First-principles data

At the r²SCAN level, the 193Ir Mössbauer spectrum of Fe3IrPt2 (P4/mmm) shows a quadrupole splitting (QS) at the Ir site of 0.60 mm/s, an EFG V<sub>zz</sub> (Ir) of 3.86 ×10²¹ V/m² and a quadrupole asymmetry parameter for iridium of 0.00.
At the r²SCAN level, recoil-free γ-ray resonance absorption by iridium-193 in TiRh<sub>4</sub>Ir (No. 65) shows a quadrupole splitting (QS) at the Ir site of -1.71 mm/s, an EFG V<sub>zz</sub> (Ir) of -10.8 ×10²¹ V/m² and a quadrupole asymmetry parameter for iridium of 0.43.
According to r2SCAN+rVV10, BiMnIn<sub>2</sub>S<sub>6</sub> (No. 11) (at 300 K) has a lattice thermal conductivity κ<sub>L</sub> of 1.3 W/(m K), a monoisotopic lattice thermal conductivity of 1.3 W/(m K), a phonon thermal conductivity for a grain size of 100 nm of 1.1 W/(m K), a phonon thermal diffusivity of 0.85 mm²/s, a C<sub>V</sub> per unit volume of 1.57 MJ/(m³ K) and a heat-capacity-weighted relative anharmonic linewidth (% of phonon frequency) of 3.5.
At the r²SCAN level, NiRhIrPd (No. 99) shows an EFG V<sub>zz</sub> (Ir) of 2.02 ×10²¹ V/m², a quadrupole asymmetry parameter for iridium of 0.00, an absolute value of the nuclear quadrupole coupling constant of iridium of 39.9 MHz and a max. NQR freq. (Ir) of 20.0 MHz.
According to HSE06 + SOC, holes in the valence band of SrCa<sub>3</sub>Hf<sub>4</sub>O<sub>12</sub> (No. 6) has a maximum power factor per unit relaxation time (PF/τ) at 900 K of 28 ×10¹⁰ W/(m K² s).
According to r2SCAN + SOC, Ba2TeSe5 (Cm) (remark: The undoped crystal's own electrons and holes change the coefficient by 10 μV/K or more up to 10¹⁸ per cm³ at 600 K and up to 10¹⁹ at 900 K, and the second set's often at heavier doping and lower temperature too. Those values, of which some even have their sign reversed, hang on the gap, and on giving electrons and holes the same relaxation time. r2SCAN usually makes a gap too narrow. HSE06 gives these bands a gap of 0.99 eV) has a thermopower S (undoped, best-conducting direction, 300 K) of 32 μV/K and a thermoelectric power of the undoped crystal along its second-best conducting axis at room temperature of 51 μV/K.
According to r2SCAN+rVV10, Pnnm NiSb2(010) on Fddd BaAu2P4(001) (remark: this method failed a lab check: work of separation) has a work of interfacial separation of 1.27 J/m^2.
At the r²SCAN level, YHf<sub>2</sub>Pt<sub>2</sub> (No. 139) shows an EFG V<sub>zz</sub> (Pt) of -10.5 ×10²¹ V/m² and a quadrupole asymmetry parameter for platinum of 0.00.
At the r²SCAN level, Ni<sub>6</sub>RuPt (No. 123) shows an EFG V<sub>zz</sub> (Pt) of 0.93 ×10²¹ V/m² and a quadrupole asymmetry parameter for platinum of 0.00.
At the r²SCAN level, Ti<sub>2</sub>CoPt (No. 123) shows a mean spins by Hirshfeld partitioning (Co) of 1.24 μB.
At the r2SCAN with HSE06's shift level, amorphous Ge–Te–Se (48 at.% Ge, 15 at.% Te and 37 at.% Se) (remark: a learned potential made the glass; this method failed a lab check: Tauc gap, between like materials) shows a computed Tauc bandgap E<sub>g</sub> of 0.617 eV.
According to r2SCAN + SOC, Rb<sub>3</sub>ScCr<sub>2</sub>Se<sub>6</sub> (No. 12) has an orbital moment of Sc with magnetisation in the [0.40 0 1] direction of 0.002 μ_B, an orbital moment of Cr with magnetisation in the [0.40 0 1] direction of 0.003 μ_B, an orbital moment of Sc with magnetisation in the [1 0 −0.05] direction of 0.001 μ_B and an orbital moment of Cr with magnetisation in the [1 0 −0.05] direction of 0.001 μ_B.
At the HSE06 with a spin-orbit shift level, GeBi<sub>2</sub>Te<sub>4</sub>/MoSeTe bilayer shows a computed band gap E<sub>g</sub> of MoSeTe of 1.592 eV and a computed band gap E<sub>g</sub> of GeBi<sub>2</sub>Te<sub>4</sub> of 0.532 eV.
According to r2SCAN+U, a random alloy of LaTi0.375Y0.625O3 (Pnma) has a net spin magnetic moment per atom of 0.00 Bohr magnetons per atom.
According to r²SCAN, Ta<sub>6</sub>W<sub>5</sub>Mn (No. 71) has a bulk modulus of 201 GPa and an elastic anisotropy index Aᵁ of 0.07.
According to r2SCAN+rVV10, C<sub>5</sub>H<sub>9</sub>N<sub>2</sub>O<sub>8</sub>Tm (No. 20) has an rms displacement of O along the a axis at 298 K of 0.145 Å, an RMS atomic displacement (O, b axis, 298 K) of 0.135 Å and a √⟨u_c²⟩ of O at 298 K of 0.167 Å.
According to r²SCAN, Nb<sub>14</sub>VPt (No. 123) has an EFG V<sub>zz</sub> (Pt) of 2.40 ×10²¹ V/m² and a quadrupole asymmetry parameter for platinum of 0.00.
According to r2SCAN + SOC, FeCoAlGe (No. 216) has a magnetic anisotropy energy (MAE) of 0.18 meV per magnetic atom.
At the r2SCAN + SOC level, holes in the valence band of alpha-ZnMoO<sub>4</sub> (remark: The holes are so heavy that they may hop rather than move in bands, which the calculation assumes) shows a maximum power factor per unit relaxation time (PF/τ) at room temperature of 3.6 ×10¹⁰ W/(m K² s), a maximum power factor per unit relaxation time (PF/τ) at 600 K of 4.1 ×10¹⁰ W/(m K² s) and a maximum power factor per unit relaxation time (PF/τ) at 900 K of 4.6 ×10¹⁰ W/(m K² s).
According to r2SCAN+rVV10, BaAuSn<sub>2</sub>As (No. 63) has an EFG V<sub>zz</sub> (Au) of 15.0 ×10²¹ V/m² and a quadrupole asymmetry parameter for gold of 0.61.
At the r²SCAN level, a neutral Pt-site vacancy (VPt) in CuPtF<sub>6</sub> (No. 2) (Pt-rich) (remark: ends as Cu on Pt's site beside a vacancy of Cu) shows an E<sub>f</sub> of 4.97 eV.
According to r2SCAN + SOC, In<sub>2</sub>Te<sub>2</sub>S (No. 12) has an undoped electrical conductivity over relaxation time at 600 K of 6.8e-06 ×10¹⁸ per Ω m s.
According to r2SCAN with HSE06 band edges, an Al-on-Ga substitution (AlGa) in α-Ga<sub>2</sub>O<sub>3</sub> has a number of singly occupied orbitals in the +2 charge state of 0.00.
At the r2SCAN + SOC level, FeNiPt (No. 38) shows a magnetic anisotropy energy density of 0.38 MJ/m³, a magnetic anisotropy energy (MAE) of 0.046 meV per magnetic atom and a magnetocrystalline anisotropy field μ₀H_A of 0.74 T.